Computed values

Formula, Symmetry, System, Functional, Result
tetragonal TaMnIr2, "P4/mmm, #123", "substitutional Pt on the Ir site (Pt_Ir), site fraction 1/16", PBEsol+DMFT, maximum long-time d-shell magnetic moment in the paramagnetic phase 3.032 μB; largest instantaneous d-shell magnetic moment 3.325 μB
tetragonal V5Se4, "I4/m, #87", -, PBEsol+DMFT, maximum long-time d-shell magnetic moment in the paramagnetic phase 0.384 μB; largest instantaneous d-shell magnetic moment 1.939 μB; mass enhancement m*/m 1.423